LaCuGa<sub>2</sub>Si (space group No. 44) by r²SCAN → mean La Bader volume 21.9 Å3, mean Cu Bader volume 15.8 Å3, mean Ga Bader volume 17.7 Å3, mean Si Bader volume 19.6 Å3